- wurtzite ZnO with aluminum substituted on 4.17% of cation sites and a compensating cation-vacancy concentration of 2.08% of cation sites, zero stress, one Zn45Al2O48 special quasirandom structure (SQS), single-domain: r²SCAN+rVV10 (remark: this method missed its lab check) piezoelectric constant d33 13.0 pm/V, piezoelectric constant d31 -6.3 pm/V, piezoelectric constant d15 -14.3 pm/V, piezoelectric constant d33,f of a clamped film (along c) 6.50 pm/V
- Pca2₁ HfO2 with Mg on 6.25% and Nb on 12.5% of the cation sites, fully relaxed, one Hf26Nb4Mg2O64 special quasirandom structure (SQS), single-domain, x_1 along the long axis and x_3 along P, with P referenced to fluorite: r²SCAN+rVV10 (remark: not checked against measurements) piezoelectric constant d33 -1.9 pm/V, piezoelectric constant d31 -4.7 pm/V, piezoelectric constant d32 -2.0 pm/V, piezoelectric constant d15 -3.3 pm/V, piezoelectric constant d24 7.3 pm/V, piezoelectric constant d33,f of a clamped film (along c) -3.76 pm/V
- polar orthorhombic (Pca21) Hf0.75Zr0.25O2 with Si on 3.12% of the cation sites, stress-free, one quasi-random Hf23Zr8SiO64 cell, single domain, axis 1 the long one and 3 along the polarization as counted from fluorite: r²SCAN+rVV10 (remark: not checked against measurements) piezoelectric constant d33 -2.4 pm/V, piezoelectric constant d31 -4.6 pm/V, piezoelectric constant d32 -1.8 pm/V, piezoelectric constant d15 -5.0 pm/V, piezoelectric constant d24 13.7 pm/V, piezoelectric constant d33,f of a clamped film (along c) -4.03 pm/V
- Pca2₁ ZrO2 with Ba on 3.12% and W on 3.12% of the cation sites, fully relaxed, one Zr30BaWO64 special quasirandom structure (SQS), single-domain, x_1 along the long axis and x_3 along P, with P referenced to fluorite: r²SCAN+rVV10 (remark: not checked against measurements; uncertain, as one strain is very soft) piezoelectric constant d33 -3.9 pm/V, piezoelectric constant d31 -6.7 pm/V, piezoelectric constant d32 -1.9 pm/V, piezoelectric constant d15 -4.0 pm/V, piezoelectric constant d24 10.3 pm/V
- Pca2₁ ZrO2 with Sr on 6.25% and W on 6.25% of the cation sites, fully relaxed, one Zr28Sr2W2O64 special quasirandom structure (SQS), single-domain, x_1 along the long axis and x_3 along P, with P referenced to fluorite: r²SCAN (remark: not checked against measurements; uncertain, as one strain is very soft) piezoelectric constant d33 -5.3 pm/V, piezoelectric constant d31 -23.3 pm/V, piezoelectric constant d32 -2.9 pm/V, piezoelectric constant d15 -11.4 pm/V, piezoelectric constant d24 6.9 pm/V
- magnesium-doped Hf0.25Zr0.75O2 in the polar Pca2_1 phase, Mg on 6.25% of cation sites with compensating V_O on 3.12% of O sites, fully relaxed, one Zr23Hf7Mg2O62 special quasirandom structure (SQS), single-domain, x_1 along the long axis and x_3 along P, with P referenced to fluorite: r²SCAN+rVV10 (remark: not checked against measurements) piezoelectric constant d33 -1.0 pm/V, piezoelectric constant d31 -0.1 pm/V, piezoelectric constant d32 -2.8 pm/V, piezoelectric constant d15 0.3 pm/V, piezoelectric constant d24 10.0 pm/V, piezoelectric constant d33,f of a clamped film (along c) -1.96 pm/V
- 12.5 cat% La-doped polar orthorhombic HfO2 (Pca21) with charge-compensating vacancies on 3.12% of the oxygen sites and dopants sequentially filling neighboring cation layers perpendicular to the c axis, no applied stress, Hf28La4O62 model cell, single-domain crystal, axis convention: 1 the longest axis, 3 parallel to P on the fluorite-referenced branch: HSE (remark: not checked against measurements; the polar phase is strongly distorted) piezoelectric constant d33 -1.9 pm/V, piezoelectric constant d31 -0.8 pm/V, piezoelectric constant d32 -1.1 pm/V, piezoelectric constant d15 -0.4 pm/V, piezoelectric constant d24 5.5 pm/V, piezoelectric constant d33,f of a clamped film (along c) -2.60 pm/V